Simulation summary

excess Ir atom dissolved in porous OSG (SiCOH) at two methyl groups per three Si, q = 0, cell-to-cell mean by DD-PBE0 on r2SCAN geometries (remark: not checked against measurements; the glass is a bond-switching model; a saddle is unconfirmed) -> effective migration barrier over 10 Å, measured from the lowest site 2.13 eV
Ag adatom on single-layer 1T-SnS2 by r2SCAN+rVV10 (remark: may depend on the cell and k-mesh) -> closest S separation at the energetically most favourable adsorption site 2.54 angstrom, adsorption height at the most stable site, measured from the clean surface's topmost atom 1.45 angstrom, Bader charge in the most favourable adsorption site 0.54 e, magnitude of the adatom's Hirshfeld magnetic moment (spin only) at the lowest-energy site 0.00 Bohr magnetons
SiH3Cl adsorbed on Si-terminated PtSi(011) (axes b < a < c) precovered with 3.8 CH3 per nm², 1.58 nm² cell by r2SCAN+rVV10//rev-vdW-DF2 (remark: the same calculation in rev-vdW-DF2 missed its lab check on clean surfaces) -> ΔE_ads (negative for stable adsorption) -0.38 eV, ΔE_ads relative to the clean surface (positive = weaker adsorption) -0.03 eV
SiH2Cl2* → SiH2Cl* + Cl* over RuSi(110) in the CsCl structure type, Ru/Si-terminated, carrying 2.1 TMM/nm², 0.97 nm² cell, tmm: trimethylenemethane by RPBE//rev-vdW-DF2 (remark: the surface itself rearranges; the layer rearranges into a higher form than its reference, and a lower one may exist; an adsorbed state may be short-lived; it may split as it lands; the barrier may be far too high, as the path may not begin at the reactant's lowest pose) -> activation barrier relative to the adsorbed reactant 0.60 eV